{"compound": "wz-GaN:Mg,Si with 16.7% Mg and 16.7% Si as percentages of all cation sites", "system": "(0001)-oriented film at +2% biaxial strain, single Ga32Mg8Si8N48 special quasirandom structure, monodomain", "method": "PBEsol", "remark": "not checked against measurements", "piezoelectric stress constant e33 [C m⁻²]": 1.21, "piezoelectric stress constant e31 [C m⁻²]": -0.27, "piezoelectric stress constant e15 [C m⁻²]": -0.18, "effective piezoelectric stress coefficient e31,f of a clamped film [C m⁻²]": -0.63}
{"compound": "clean monoclinic HfO2(-111) surface", "system": "one impact of a neutral 35 eV Ar atom, normally incident, aimed 0.80 Å from O at depth 1.2 Å and 1.59 Å from Hf at depth 1.2 Å, substrate temperature 0 K, depths relative to the highest substrate atom, negative above it", "method": "r2SCAN molecular dynamics", "remark": "one trajectory, not a mean", "E_kin,proj(t = 40.1 fs) [eV]": 6.55, "E_kin,proj(t = 79.4 fs) [eV]": 2.72, "E_kin,proj(t = 119.8 fs) [eV]": 2.26, "E_kin,proj(t = 175.9 fs) [eV]": 2.54, "E_kin,proj(t = 211.9 fs) [eV]": 2.57}
{"compound": "low quartz (SiO2)", "system": "C_{O}–K_{i} pair, charge state +2, C1 symmetry", "method": "HSE06 at r2SCAN's lattice", "bond length r(C–O) in the defect centre [angstrom]": 1.496}
{"compound": "elementary step cyclo[C(CHCH)CCCHCH]* + O* -> cyclo[C(CHC)CCCHCH]* + OH* on the Ru(10-15) surface", "method": "rev-vdW-DF2", "remark": "not checked against measurements", "energy of reaction with all species adsorbed separately [eV]": 0.16}
{"compound": "the gas-phase dissociation ZrF4(CO)⁻ → ZrF4⁻ + CO", "method": "ωB97M-V//ωB97X-D3(BJ)", "remark": "not checked against measurements", "energy change on dissociation at 0 K [eV]": 0.79}
{"compound": "D022 Al3V", "system": "Al3Ti-type structure", "method": "r²SCAN", "remark": "not checked against measurements", "fraction of the total Fermi surface area in closed electron pockets [%]": 41, "fraction of the total Fermi surface area in closed hole pockets [%]": 59}
{"compound": "Zn at the coincidence boundary between Ru (0001) and 3C-SiC (111) terminated by Si", "system": "one solute atom per 0.76 nm², with SiC strained 1.4% and 1.4% to fit a 4:3 surface-cell match at 30° rotation", "method": "r²SCAN", "remark": "not checked against measurements; an idealized interface, with no sites tried inside the SiC", "E_seg at the most favorable segregation site, relative to a substitutional site in bulk Ru (negative if bound) [eV]": -0.73}
{"compound": "SiH3I adsorbed on Si-terminated NbSi2(10-12)", "method": "RPBE//rev-vdW-DF2", "remark": "the same calculation in rev-vdW-DF2 missed its lab check; some starts fell apart, so it may be short-lived", "energy of adsorption (negative = exothermic) [eV]": 0.20, "ΔEf (vs. SiH4(g), HI(g), H2(g)) [eV]": -0.42}